{"compound": "RuRh₂", "space_group": "I4/mmm, no. 139", "method": "HSE06", "density of states N(E) averaged over approximately E_F ± 0.2 eV [states/eV per atom]": 0.721, "average v_F [10⁵ m/s]": 7.111}
{"compound": "Ta2VSi2C5", "space_group": "P3m1", "method": "HSE06", "atomic volume [A^3/atom]": 11.9}
{"compound": "Cs4KCuO2Te", "space_group": "P4/mmm", "method": "r2SCAN", "atomic volume [A^3/atom]": 36.0}
{"compound": "Hf₂Ta₃Pt", "space_group": "R3̄m, no. 166", "method": "rev-vdW-DF2", "formation energy from the elements [eV/atom]": -0.42}